Computed values

compound	symmetry	case	theory	remark	axial hyperfine parameter b of ⁹¹Zr (defined by A∥ = a + 2b) [MHz]
HfZrO4	Pc	Cu on Hf's site, polar orthorhombic phase, Hf and Zr in alternate (001) planes, charge 0, spin 3/2, about C1 symmetry, nucleus: Zr with 7 O at 2.03 to 2.29 Å, 3.62 Å from the atom with the most spin	PBEsol on HSE06 geometries	hardly checked against measurements for such a metal; a lower, rearranged state exists; the isotropic part lacks core polarization	-0.90
monoclinic ZrO2	P21/c	vacancy of O next to interstitial H, charge -2, spin 1/2, on the O site with 4 Zr at a mean 2.21 Å, about C1 symmetry, nucleus: Zr with 1 H at 1.98 Å and 6 O at 2.12 to 2.31 Å, 3.28 Å from the atom with the most spin	HSE	hardly checked against measurements for such a metal; the orbital term is left out, and may be large; the isotropic part lacks core polarization	-5.54